First-principles data

MnSrBaO4 (I4mm), In-on-Mn substitution (In_{Mn}), 1-in-4 replacement
functional: HSE06 hybrid DFT
computed widest DOS gap near the Fermi level E_F: 2.107 eV
net spin magnetisation per cell: 2 μ_B
max. atomic spin moment m_s: 2.732 μ_B